Computed values

crystal  space group  system  functional  atomic volume [Å³ per atom]
GaBAs2  #160  at 6 gigapascals  LDA  17
SbFeO3  #161  ferromagnetic (0001) sheets with alternating magnetization  LDA  11